First-principles data

| formula | space group | system | method | result |
|---|---|---|---|---|
| monoclinic HfO2 | P21/c | Lu on Hf's site next to Sn on Hf's site | r²SCAN | metastable (1−/2−) double acceptor level above the valence band 4.24 eV; metastable (2−/3−) triple acceptor level above the valence band 3.78 eV |
| β-Ga2O3 | - | Ge on the Ga site paired with S on the O site | r²SCAN | metastable (4+/3+) transition level above the valence band -0.73 eV; metastable (3+/2+) triple donor level above the valence band 0.55 eV; metastable (2+/1+) double donor level above the valence band -0.10 eV |